DFT results

r2SCAN meta-GGA predicts that La4Ag3AuSi4 (space group Imm2) (remark: doubtful: the cell and its end members may not have kept one structure) has a mixing energy relative to LaAuSi and LaAgSi in the P63/mmc structure of 2.695 meV per atom.